Simulation summary

According to DFT (LDA), γ-MoNi<sub>3</sub> has a formation enthalpy of -0.16 eV/atom. At the DFT (PBEsol) level, In<sub>4</sub>AsPSb<sub>2</sub> in P222<sub>1</sub>, orthorhombic (superlattice with 2/2 periodicity) shows an atomic volume of 30.6 Å³/atom. According to r2SCAN+D3(BJ), HfZrCl<sub>8</sub> in P2, monoclinic (superlattice with 1/1 periodicity) has a formation enthalpy of -2.15 eV/atom. At the DFT (PBE) level, Co<sub>2</sub>Pt<sub>3</sub>PdNi<sub>2</sub> in Pmm2, orthorhombic shows a N(E) within ~0.4 eV of E<sub>F</sub> of 1.382 states/eV per atom, a spin polarization ratio near the Fermi energy of -58.80 % and a highest spin moment of any atom of 1.946 μB. At the rSCAN level, a 2D slab of vanadium disulfide shows a highest spin moment of any atom of 0.972 μB. According to DFT (PBEsol), PdPb4 in Ccce has a N(E) within ~0.4 eV of E<sub>F</sub> of 0.497 states/eV per atom. At the DFT (PBEsol) level, TaNbAsP in Imm2, orthorhombic (superlattice with 3/3 periodicity) shows a mean separation ⟨d⟩ between tantalum and its 6 closest neighbors of 2.563 Å. According to rev-vdW-DF2, Sn2Ge2SSeTe2 in No. 6 (4/4 SL) has an atomic volume of 27.4 Å³/atom. According to DFT (PBEsol), Heusler VFe<sub>2</sub>Al has a N(E) within ~0.4 eV of E<sub>F</sub> of 0.310 states/eV per atom. According to DFT (PBEsol), Zr<sub>4</sub>C<sub>2</sub>SeS in P-3m1, trigonal (superlattice with 2/2 periodicity) (remark: doubtful: differences from other cells or methods may come from unequal k-meshes, smearings or other settings) has a N(E) within ~0.4 eV of E<sub>F</sub> of 0.214 states/eV per atom. According to LDA (VWN), a 2D slab of HfSTe has a N(E) within ~0.2 eV of E<sub>F</sub> of 0.246 states/eV per atom. According to DFT (PBEsol), α-iron(II) sulfate has a highest spin moment of any atom of 3.516 μB. Measurements on FeSO4 (Cmcm) find an ordered moment of 4.1 μB (orthorhombic, for Fe, 4.2 K). At the DFT (r2SCAN) level, Mg<sub>2</sub>ZnCdHg<sub>2</sub>Te<sub>6</sub> in Pmm2, orthorhombic (superlattice with 1/1 periodicity) shows a formation enthalpy of -0.59 eV/atom. According to PBE0@PBE, a 2D slab of antimony triselenide (2L, θ = 180°, Se aligned over a deeper Se atom) has an IP of 5.43 eV. At the DFT (LDA) level, a 2D slab of zirconium(IV) sulfide shows a calculated min. direct gap of 1.552 eV. At the MACE-MPA-0 (machine-learned potential) level, FeCoNi in P3m1 shows a formation enthalpy of 0.03 eV/atom.